* Heusler MnNi₂Sb [Fm3̄m], +2% uniaxial strain along [001]: GGA-PBEsol N(E) within ~0.2 eV of E_F 0.547 states/eV per atom, average v_F 4.532 10⁵ m/s, spin polarization P close to the Fermi level -9.87 %, highest spin magnetic moment among all atomic sites 3.485 μ_B, strain-induced change in total energy -0.279 meV/atom, longitudinal stress in uniaxial tension (+) or compression (−) -0.073 GPa
* CeCoNiP₂ [P4/nmm]: GGA-PBEsol E_f -1.14 eV atom⁻¹